{"compound": "EuLu2Se4", "space_group": "Pnma", "method": "r2SCAN+rVV10", "Eu 5d orbital occupancy per atom": 1.3, "Eu 4f orbital occupancy per atom": 6.9, "barycentre of the filled part of the Eu 4f band referenced to the valence band edge E_v [eV]": -0.07, "Lu 5d orbital occupancy per atom": 1.9, "Lu 4f orbital occupancy per atom": 14, "barycentre of the filled part of the Lu 4f band referenced to the valence band edge E_v [eV]": -5.80}